Simulation summary

With hybrid DFT (HSE06), we obtain for Si substituting for Ge in LaCu3Ge2 (P63/mmc) (1 in 12) a substitution energy of 0.07 eV.

Calculations on Cs2TaSBr5 (No. 107) with hybrid DFT (HSE06) yield a theoretical widest gap near the Fermi level of 2.889 eV and a theoretical gap between filled and empty levels of 2.889 eV.

With MACE-MPA-0 (machine-learned potential), we obtain for the neutral Sr vacancy (V_{Sr}) in Sr2Pt4Zn3In (No. 115) (30-atom simulation cell, with respect to the elemental phases) a formation energy of 3.38 eV.

With DFT-PBEsol, we obtain for a (100)-oriented In2AlAs2Sb surface (No. 119) (thickness t = 8.6 Å) an ionization potential of 4.71 eV.

With hybrid DFT (HSE06), we obtain for a (001)-oriented FeCo3Ge surface (No. 63) (thickness t = 7.9 Å) a density of states within about 0.2 eV of the Fermi level of 0.216 states/eV per atom, a spin polarisation near the Fermi level of 24.72 % and a largest spin moment on one atom of 3.394 μB.

Calculations on MgZnTi2O6 (No. 146) with rigid-ion Morse (force field) yield a shear modulus (Hill average) of 75.78 GPa, a Young's modulus (Hill average) of 197.1 GPa, an energy of mixing from ZnTiO3 and MgTiO3 in the R-3 structure of 0.081 meV/atom, a Poisson's ratio (Hill average) of 0.301, a longitudinal speed of sound in a polycrystal of 7.716 km/s and a transverse speed of sound in a polycrystal of 4.119 km/s.

With DFT-PBEsol, we obtain for Sc3Cu2Zn (No. 123) a density of states within about 0.4 eV of the Fermi level of 0.863 states/eV per atom.

With DFT-PBEsol, we obtain for the (101) surface of SrCoZnP (P4/nmm) (7.0 Å film) a mean distance to the nearest neighbour of 2.427 Å, a distance between the film's outermost nuclei of 6.072 Å and a shortest distance between two atoms of 2.091 Å.

With WC, we obtain for ZrNi2Sn (No. 194) (remark: doubtful: it includes the strain energy of another functional's geometry) a formation energy of -0.54 eV per atom.

With DFT-PBEsol, we obtain for TiCo6Si6 (P6/mmm) a volume of 11.4 Å³ per atom.

With BEEF-vdW, we obtain for YbSb2O4Br (No. 123) a density of states within about 0.4 eV of the Fermi level of 0.294 states/eV per atom.

Calculations on P substituting for O (4-fold site) in Ba2LaTaO6 (C2/m) (1 in 24) with hybrid DFT (HSE06) yield a theoretical widest gap near the Fermi level of 1.986 eV, a theoretical gap between filled and empty levels of 1.986 eV, a net spin moment of the cell of 1 μB and a largest spin moment on one atom of 0.310 μB.

With MS0, we obtain for neutral Ge on the P site (Ge_{P}) in AuGeP2 (No. 122) (32-atom simulation cell, with respect to the elemental phases) (remark: doubtful: it includes the strain energy of another functional's geometry) a formation energy of -0.04 eV.

With SevenNet-l3i5 (machine-learned potential), we obtain for Cs4HgP2 (No. 166) a shear modulus (Hill average) of 3.91 GPa, a Young's modulus (Hill average) of 10.28 GPa, an elastic constant C11 of 14.37 GPa, an elastic constant C12 of 7.35 GPa, an elastic constant C13 of 5.90 GPa and an elastic constant C33 of 16.83 GPa.

Calculations on a (11-20)-oriented SrBeSbH surface (No. 156) (thickness t = 16.8 Å) with r2SCAN+D3(BJ)-ATM yield a surface energy of 0.90 J/m².

With DFT (r2SCAN), we obtain for the neutral H interstitial (H_{i}) in BPSe4 (No. 82) (30-atom simulation cell, with respect to the elemental phases) a formation energy of 1.02 eV.

With DFT (r2SCAN), we obtain for a (010)-oriented Ag5In4 surface (No. 2) (thickness t = 9.1 Å) a density of states within about 0.2 eV of the Fermi level of 0.351 states/eV per atom.

With hybrid DFT (HSE06), we obtain for the (001) surface of Ag4Cu (Cmcm) (4.0 Å film) (remark: doubtful: the k-mesh, or the interpolation on it, may be too coarse) a density of states within about 0.2 eV of the Fermi level of 0.337 states/eV per atom.

Calculations on the (100) surface of NaAg2Cl3 (I4/mmm) (3.9 Å film) with DFT-PBEsol yield an electron affinity of 3.61 eV.

Calculations on Cl substituting for O in LaYO3 (P-6m2) (1 in 18) with SevenNet-l3i5 (machine-learned potential) yield a substitution energy of 2.31 eV.

Calculations on Ta5WMo4 (No. 123) with DFT (r2SCAN) yield a formation energy of -0.18 eV per atom.

Calculations on Hf2GaN (No. 194) with hybrid DFT (HSE06) yield a theoretical band gap of 0.00 eV.

With hybrid DFT (HSE06), we obtain for the neutral Sc vacancy (V_{Sc}) (next to 3 C) in Sc4Ga2CN (No. 164) (32-atom simulation cell, with respect to the elemental phases) (remark: doubtful: it includes the strain energy of another functional's geometry) a formation energy of 6.32 eV.

With AM05, we obtain for Sn substituting for Mg in rock-salt MgSe (Fm-3m) (1 in 27) (remark: doubtful: it includes the strain energy of another functional's geometry) a substitution energy of 1.99 eV.